Compound & Symmetry & System & Theory & Remark & Result & experimental value \\
\hline
beta-N4Si3 & - & Si_N-B_Si associate, charge +2, on the N site with 3 Si at 1.73 Å, atom: B with 3 N at 1.44 to 1.58 Å, part of the defect & HSE06 ΔSCF on r²SCAN geometries & such values missed their lab check, which had only other elements & B 1s core-level binding energy shift relative to substitutional B on the Si site in charge state -1 2.02 eV & - \\
Co (0001), bare & - & reaction CoCp2 → C10H9Co* + H* (by C-H scission; CoCp2 = bis(cyclopentadienyl)cobalt) at a full inhibitor layer of (dimethylamino)trimethylsilane (bound by SiMe3(NMe2) → SiC5H14N* + ½ H2; 2.0 per nm²), less one molecule per cell,, 1.47 nm² cell, gas at 10 Pa & transition-state theory on rev-vdW-DF2//r²SCAN+rVV10 & not checked against measurements; its electronic state is in doubt; with estimated vibrations & Arrhenius activation energy Ea with the adsorbed state as initial state, T = 250 °C 0.18 eV; log10 of the rate constant from the adsorbed state in s⁻¹ at 250 °C 9.5; log10(k_rev/s⁻¹) at 250 °C 4.8; log10 of the fraction of impinging molecules that react at 250 °C 0.0 & - \\
oxidative attack of H2O2 in water on the Si–Si bond of Si(OH)F-Si at a (100)-type edge of the hydrogen-terminated Si10 cage model of silicon & - & 3 further explicit waters, etchant at 1 mol/L, multistep oxidation & ωB97M-V/SMD//B3LYP-D4 & this method missed its lab check; the change with temperature is unreliable & Δ‡G at 80 °C (greatest increase from the reactants or any preceding local minimum) 81.3 kJ/mol; log10 of the per-bond transition state theory rate in s⁻¹ at 80 °C in 1 M etchant 0.8 & - \\
Al vacancy on the Al-terminated (100) surface of CsCl-type NiAl & - & ideal cut, lowest-energy termination & RPBE & the same calculation in r2SCAN missed its lab check on pure metals' adatoms; this ideal face wouldn't be stable in equilibrium & migration activation energy 0.76 eV & - \\
gaseous MoS2 & - & name: molybdenum disulfide & r²SCAN-D4//ωB97X-D3(BJ) & the singlet is spin-contaminated, so the true gap is probably about twice this & Eel(S = 0) − Eel(S = 1) 0.24 eV & - \\
a 3-atom Ir cluster on bare WC(0001), ending in W & - & lowest heaped or upright form & r²SCAN+rVV10 & - & shortest Ir-Ir distance in the cluster 2.35 Å; minimum distance to surface W atoms 2.48 Å; cluster net charge from Bader analysis -1.78 e; net Hirshfeld spin moment of the cluster 0.0 μ_B; cluster adhesion energy referenced to the unrelaxed gas-phase cluster in its supported shape (positive means bound) 11.72 eV & - \\
ligand-exchange pathway from BCl3 + Zn(C2H5)2 to BCl2CH2CH3 + Zn(C2H5)Cl in the gas phase & - & - & PW6B95-D3(BJ)//ωB97X-D3(BJ) & not checked against measurements & enthalpy of reaction at 298 K -113.3 kJ/mol & - \\
CoSi(3 0 1) surface & P2_13 & outer planes as cut: Si/Si/Si2/Co at depths of 0.0/0.1/0.3/0.6 Å & r²SCAN+rVV10//rev-vdW-DF2 & not checked against measurements & work function Φ 4.8 eV & CoSi (P213): work function 4.87 eV (polycrystal) \\
zincblende GaN with 37.5% Sc cation substitution & - & stress-free, one quasi-random Ga30Sc18N48 cell & r²SCAN+rVV10 & - & volume/cation 24.82 Å3 & - \\
Ni(NO) adsorbed on Ni(111) & - & - & rev-vdW-DF2 & a ligand is bound by another atom than usual & q_Bader(ads) -0.47 e; adsorption-induced work function change at a coverage of one adsorbate per 0.85 nm² -0.19 eV; highest harmonic vibrational frequency of the adsorbate 1105 cm⁻¹ & - \\
F-terminated α-cristobalite SiO2(101) surface (4.9 F/nm²) after adsorption of 1.2 HF molecules per nm² & - & 1.63 nm² cell & r²SCAN+rVV10 & a rebuilt layer, which a real surface needn't reach & E_HOMO of the slab's top half (vs. vacuum level) -7.89 eV; conduction band minimum of the slab's upper half relative to vacuum -2.10 eV & - \\
the gas-phase dissociative ionization e⁻ + SiHI → SiH + I⁺ + 2 e⁻ & - & - & PBE0-D3(BJ)//ωB97X-D3(BJ) & not checked against measurements & reaction threshold energy from thermochemistry at 0 K 13.41 eV & - \\
P21/c Hf0.5Zr0.5O2 co-doped with 12.5% Al and 6.25% Ti on the cation sublattice, charge-compensated by vacancies on 3.12% of O sites & - & stress-free, one quasi-random Hf13Zr13Al4Ti2O62 cell & r²SCAN+rVV10 & - & average Bader charge of Al 2.59 e; average Bader charge of Hf 2.72 e; average Bader charge of Zr 2.67 e; average Bader charge of Ti 2.35 e; average Bader charge of O -1.37 e & - \\
amorphous HfO2 with 6.7 OH/nm² & - & reaction O-H* + Ru(EtCp)2 → O-Ru(EtCp)* + EtCpH (Ru(EtCp)2 = bis(ethylcyclopentadienyl)ruthenium) at a full inhibitor layer of butanethiol (bound by BuSH + OH* → C4H9S* + H2O; 3.3 per nm²), 1.19 nm² cell & r²SCAN+rVV10 & not checked against measurements; from a constrained structure, not a true saddle; one patch of a glass that a learned potential made & transition-state energy relative to the separated reactants 0.91 eV; energy barrier with respect to the adsorbed state 1.72 eV; inhibitor-induced shift in transition-state energy (inhibited minus uninhibited surface, each at its best site) 0.23 eV & - \\
BN & F-43m & P_N center, neutral & PBEsol & - & P–B interatomic distance (4 closest B neighbours) 1.77 Å; spring constant along the P–B axis for each of the 4 nearest B atoms 24.7 eV/Å² & - \\
gaseous MnCl(CO) & - & name: carbonylchloromanganese & ωB97X-D3(BJ) & - & Mn–Cl distance 2.195 Å; Mn–C distance 1.925 Å; θ_C-Mn-Cl 180 degrees & - \\
3C-CSi & F-43m & Ca_Si center, charge -1, 1 unpaired electron, no free-carrier scattering, 1e20 defects/cm³ & r²SCAN + T-matrix and Boltzmann transport & this method missed its lab check on dopants that give free carriers; the defect's scattering is probably a little low; leaves out scattering by the defect's spin or reorientation; may not be converged in the phonon mesh & phonon thermal conductivity at 300 K with defect-induced force-constant changes but no mass difference 231 W/m·K & - \\
Cu(111) under 3% of biaxial tension & - & - & RPBE & - & work function Φ 4.5 eV & - \\
α-AlF3(01-12) with one added AlF3 unit & - & reaction Al(PMe3)2* + 3 F* → AlF3(PMe3)2(g) at the added Al atom (originally bonded to 5 F), 1.92 nm² cell & HSE06-D3(BJ)//r²SCAN+rVV10 & not checked against measurements; a state may be metastable & energy change on desorption of the etch product 3.43 eV & - \\
gaseous SiH(NHMe)⁻ & - & doublet, anion of: hydrido(methylamido)silicon & ωB97X-D3(BJ) & more diffuse functions might bind the anion more; the ion is at best metastable & center-to-ligand Si-H separation 1.547 Å; Si–N distance 1.806 Å; θ_H-Si-N 94 degrees & - \\
amorphous MgAl2O4 & - & reaction Mg-O + H2O → Mg-OH + H-O of one molecule with one Mg-O bond, at one 2.2 Å bond picked as typical, with the attacked Mg bonded to 5 O, and the leaving O to 2 Al and 2 Mg at angles of 90°, 95° and 106° to the bond & r²SCAN on r²SCAN+rVV10 geometries & barely checked against measurements; a learned potential made the glass; other bonds change too; probably about 0.2 eV too low, to judge by coupled cluster on molecules; the search is unsure in glasses with a metal & TS energy (relative to the isolated molecule and bare glass) 1.38 eV; barrier height from the molecule's lowest-energy configuration adjacent to the bond 0.30 eV & - \\
reaction Ge(O)H2(g) → GeH2(g) + O(g) & - & - & B2GP-PLYP-D3(BJ)//ωB97X-D3(BJ) & not checked against measurements & D_0 4.62 eV & - \\
the gas-phase ligand exchange BBr3 + Al(CH3)3 → BBr2CH3 + Al(CH3)2Br & - & - & ωB97M-V//ωB97X-D3(BJ) & not checked against measurements & enthalpy of reaction at 298 K -125.5 kJ/mol; free enthalpy of reaction ΔrG at 100 °C and 1 bar -130.7 kJ/mol; free enthalpy of reaction ΔrG at 200 °C and 1 bar -131.9 kJ/mol; free enthalpy of reaction ΔrG at 300 °C and 1 bar -133.1 kJ/mol; free enthalpy of reaction ΔrG at 400 °C and 1 bar -134.3 kJ/mol & - \\
amorphous In-Ga-Zn oxide (In:Ga:Zn = 5:1:3) & - & In atom (bonded to 6 O; 3.83 Å from the defect) at an O vacancy (charge 0; the missing O was bonded to 2 In, 1 Ga and 1 Zn; nearest metals In at 1.6 Å, In at 2.0 Å, Zn at 2.5 Å, Ga at 2.8 Å and Zn at 3.6 Å) & LAK on r²SCAN geometries & such values missed their lab check, which had only other elements; a learned potential made the glass; the sign means little, as η is near 1 & quadrupole coupling constant C_Q of ¹¹⁵In 130 MHz & - \\